Computed values

compound, symmetry, system, method, remark, result, measured
CdGeSe₂, I4/mcm, -, r²SCAN+rVV10, -, DOS at E_F 0.414 states/eV per atom, -
Ni₂Cu₂InGa, P6̄m2, -, revTPSS, -, DOS at E_F 0.492 states/eV per atom, -
TiTa, Cmmm, -, revPBE, -, DOS at E_F 1.733 states/eV per atom; mean Fermi velocity ⟨v_F⟩ 3.671 10⁵ m/s, -
WMoN2, Pmm2, +1.5% biaxial strain in the (010) plane, PBEsol, -, DOS at E_F 0.556 states/eV per atom; mean Fermi velocity ⟨v_F⟩ 5.051 10⁵ m/s, -
Nb₂AlNi, Pmm2, under 8 GPa pressure, LDA, -, DOS at E_F 0.934 states/eV per atom; mean Fermi velocity ⟨v_F⟩ 2.730 10⁵ m/s, -
TaNbSb2, Imm2, -, LDA, -, DOS at E_F 0.117 states/eV per atom, -
Hf₂NbC₃, P3̄m1, -, PW91, -, DOS at E_F 0.270 states/eV per atom, -
Al₂NAs, P3m1, at the lattice parameters of Al₂NP, LDA, -, DOS at E_F 0.110 states/eV per atom, -
NiS (nickel(II) sulfide), Fm3̄m, (001) in-plane biaxial strain of +1%, BLYP, -, DOS at E_F 0.796 states/eV per atom; mean Fermi velocity ⟨v_F⟩ 6.066 10⁵ m/s; strain energy 1.721 meV atom⁻¹; mean in-plane stress (negative in compression) 2.023 GPa, -
Mo, Im-3m, -, PBE, -, DOS at E_F 0.604 states/eV per atom; mean Fermi velocity ⟨v_F⟩ 7.955 10⁵ m/s; Hill-averaged shear modulus G_H 120.2 GPa; modulus of elasticity (Hill average) 312.4 GPa; elastic constant C11 463.2 GPa; elastic constant C12 157.6 GPa, "shear modulus 123 GPa (treated as isotropic solid), Young's modulus 325 GPa (bcc), C11 460 GPa (bcc), C12 176 GPa (bcc, single crystal, 298 K)"
CdIn, Pm3̄m, -, LAK, -, DOS at E_F 0.433 states/eV per atom; mean Fermi velocity ⟨v_F⟩ 14.69 10⁵ m/s, -
LiAg3, P63/mmc, +1% biaxial strain in the (0001) plane, PBEsol, -, DOS at E_F 0.316 states/eV per atom; strain energy 1.270 meV atom⁻¹; mean in-plane stress (negative in compression) 1.254 GPa, -
ordered GaP₀.₅Sb₀.₅, P3m1, at the lattice parameters of Ga₂AsSb, LDA, -, DOS at E_F 0.081 states/eV per atom, -
RuRh, Pm3̄m, -, r2SCAN, -, DOS at E_F 1.487 states/eV per atom; mean Fermi velocity ⟨v_F⟩ 4.523 10⁵ m/s; spin polarisation of the electronic states near the Fermi level -30.51 %; largest on-site spin moment 1.347 Bohr magnetons, -
NaCl-type molybdenum mononitride, -, at the lattice parameters of TiN, PBEsol, -, DOS at E_F 0.755 states/eV per atom; mean Fermi velocity ⟨v_F⟩ 6.742 10⁵ m/s, -
VN (vanadium nitride), P6₃/mmc, under 9 GPa pressure, PBEsol, -, DOS at E_F 0.482 states/eV per atom; H − H_B1 -93.17 meV atom⁻¹, -
HfV, R-3m, -, PBE, -, DOS at E_F 1.895 states/eV per atom; mean Fermi velocity ⟨v_F⟩ 3.436 10⁵ m/s, -
Hg2Ga, P-62m, -, SCAN, -, DOS at E_F 0.359 states/eV per atom, -
niggliite (PtSn), -, uniaxial strain ε = +2% along [112̄0], WC, -, DOS at E_F 0.389 states/eV per atom; mean Fermi velocity ⟨v_F⟩ 9.361 10⁵ m/s, -
Sn3Ge5, P-43m, -, PBE, -, DOS at E_F 0.048 states/eV per atom, -
Cu₂CdSnO₄, P3̄m1, under 20 GPa pressure, r2SCAN, -, DOS at E_F 0.253 states/eV per atom; spin polarisation of the electronic states near the Fermi level -71.90 %; largest on-site spin moment 0.166 Bohr magnetons, -
WReO₆, P4/mmm, under 3 GPa pressure, vdW-DF-cx, -, DOS at E_F 0.162 states/eV per atom, -
Nb3Si, Pm-3n, on the lattice of Mo3Si, LDA, -, DOS at E_F 1.075 states/eV per atom, -
ordered PtGe₀.₅Si₀.₅, Pmn2₁, (010) in-plane biaxial strain of +1%, PBEsol, -, DOS at E_F 0.233 states/eV per atom; strain energy 2.452 meV atom⁻¹; mean in-plane stress (negative in compression) 2.294 GPa, -
VB (vanadium monoboride), Fm3̄m, -, AM05, -, DOS at E_F 0.261 states/eV per atom; mean Fermi velocity ⟨v_F⟩ 4.495 10⁵ m/s, -
FeCoZnSi, F-43m, at 6 GPa, PBE, -, DOS at E_F 1.235 states/eV per atom; mean Fermi velocity ⟨v_F⟩ 2.149 10⁵ m/s; spin polarisation of the electronic states near the Fermi level -68.97 %; largest on-site spin moment 2.342 Bohr magnetons, -
AuHgPb₈, C222, -, vdW-DF-cx, doubtful, DOS at E_F 0.388 states/eV per atom, -
Zr₂Nb₃C₂N₃, Cm, uniaxial strain ε = +3% along [100], PBEsol, -, DOS at E_F 0.363 states/eV per atom; strain energy 11.59 meV atom⁻¹; uniaxial stress (tension positive) 10.62 GPa, -
NbMoS2Se2, P3m1, -, rev-vdW-DF2, -, DOS at E_F 0.508 states/eV per atom, -
simple cubic germanium, Pm3̄m, -, PBE+D3(BJ), -, DOS at E_F 0.477 states/eV per atom; Hill-averaged shear modulus G_H 24.37 GPa; modulus of elasticity (Hill average) 66.11 GPa; elastic constant C11 177.5 GPa; elastic constant C12 26.44 GPa; elastic constant C44 8.62 GPa, "Ge (Fd-3m): shear modulus 55 GPa (polycrystal, 298 K), Young's modulus 132 GPa"
TiCoCu₂, P4mm, -, PBEsol, -, DOS at E_F 0.474 states/eV per atom; mean Fermi velocity ⟨v_F⟩ 3.365 10⁵ m/s, -
Ta₂VC₂, R3̄m, -, LDA, -, DOS at E_F 0.339 states/eV per atom, -